Computed values

Sr2Mg17(10-10) surface [P63/mmc], top layer a half layer of Sr2Mg2, then 2 Mg
functional: r2SCAN meta-GGA
γ_surf: 0.8 J/m^2

SmEr3S6(001) surface [P21/m], top layer S, then Er
functional: r2SCAN meta-GGA
γ_surf: 1.0 J/m^2

CaZn2Sb2(0001) surface [P-3m1], top layer Zn, then Sb
functional: r2SCAN+rVV10
γ_surf: 0.5 J/m^2

BaSn(001) surface [Cmcm], top layer BaSn, then BaSn
functional: r2SCAN meta-GGA
γ_surf: 0.5 J/m^2

Ru2NbIn(111) surface [Fm-3m], top layer a half layer of In, then Ru
functional: r2SCAN meta-GGA
γ_surf: 2.8 J/m^2

Co3B(100) surface [Pnma], top layer Co, then B
functional: r2SCAN meta-GGA
γ_surf: 2.8 J/m^2

CrTa2Se6(10-1) surface [C2/m], top layer a half layer of Se, then Se, Ta, a half layer of Se and Cr
functional: r2SCAN+rVV10
γ_surf: 0.3 J/m^2

La2Ru2Ga3(001) surface [P-1], top layer Ga, then La
functional: r2SCAN meta-GGA
γ_surf: 1.2 J/m^2

ErRh3Si2(110) surface [Imma], top layer a half layer of Rh, then Si
functional: r2SCAN meta-GGA
γ_surf: 2.2 J/m^2

Cu6Ge(10-11) surface [R-3m], top layer Cu, then Cu, Cu and Ge
functional: r2SCAN meta-GGA
γ_surf: 1.5 J/m^2

InSeF(100) surface [C2/m], top layer Se, then F
functional: r2SCAN+rVV10
γ_surf: 0.1 J/m^2

MnFe2AuN(101) surface [P4/mmm], top layer a half layer of MnFe, then FeAuN
functional: r2SCAN meta-GGA
γ_surf: 2.0 J/m^2

PrNi2In(001) surface [Pmma], top layer In, then Pr
functional: r2SCAN meta-GGA
γ_surf: 0.7 J/m^2

K2PtBr4(110) surface [P4/mmm], top layer a half layer of K, then Br
functional: r2SCAN+rVV10
γ_surf: 0.3 J/m^2

SrC2-II [C2/c], (11-1) surface, ending in Sr over C
functional: r2SCAN meta-GGA
γ_surf: 1.0 J/m^2

Na2ZnB6O11(100) surface [C2/c], top layer a half layer of ZnO, then O
functional: r2SCAN meta-GGA
γ_surf: 0.7 J/m^2